1. La2Ni4Ga3Ge (P-4m2): r²SCAN E_f -0.59 eV/atom
2. Hf₃PdCu₂Al₃ (#189): r²SCAN interband imaginary permittivity ε″ at 3 eV 15, interband imaginary permittivity ε″ at 5 eV 9.6